First-principles data

Q: What does PBE-D4 give for the Cu form of Al-substituted siliceous chabazite containing 3 Ge?
A: The Eb(CO) is 141 kJ/mol, the Eb(N₂) is 63.1 kJ/mol, the Eb(CO₂) is 41.1 kJ/mol and the restricting pore diameter is 3.0 Å.